Computed values

anatase-type stannic oxide, neutral native O interstitial (O_i), 30-atom supercell by r2SCAN meta-GGA → maximum displacement of a host atom from its unrelaxed position 0.570 Å
scandium selenide Sc8Se in P-62m, neutral native Sc interstitial (Sc_i), 27-atom supercell by r2SCAN meta-GGA → D(E) averaged from about 0.4 eV below to about 0.4 eV above EF 1.109 states/eV per atom
Y3PdAg2 intermetallic in P4/mmm, (110) surface, 10.0-Å-thick slab by optB86b-vdW (remark: doubtful: it includes the strain energy of another functional's geometry) → surface energy 1.20 J m-2
Zr2Ni2Ag intermetallic in P4/mbm, (101) surface, 8.9-Å-thick slab by PET-OMat-S (machine-learned potential) → surface energy 1.75 J m-2